Simulation summary

r2SCAN ΔSCF on r2SCAN+rVV10 geometries predicts that an I atom (in H2ISi; bonded to Si, and to Ti of the surface) of reacted SiH2I2 (split into H2ISi (on O and Ti) and I (on Ti)) on bare, unpassivated (101) surface of the anatase polymorph of TiO$_{2}$ (coverage 0.86 per nm²) (remark: its lab check passed, but had no case like this; other products may be lower) has a core-level I 3d5/2 binding energy (from the vacuum level of the adsorbate-free surface, calibrated to one measured line) of 625.63 eV.

PBEsol ΔSCF on r2SCAN+rVV10 geometries predicts that an I atom (in H2IO3Si; bonded to Si; accepting an H bond from O) of the adsorbed product of the step O-SiH2I* + O3 → O-SiHI(OOOH)* (earlier: SiH2I2 binds at O-H and loses I as HI) on low-cristobalite SiO$_{2}$ (101) facet terminated by single silanols at 4.9/nm² (coverage 0.61 per nm²) (remark: its lab check passed, but had no case like this; the product may have lower forms) has a core-level I 3d5/2 binding energy (from the vacuum level of the adsorbate-free surface, calibrated to one measured line) of 626.49 eV.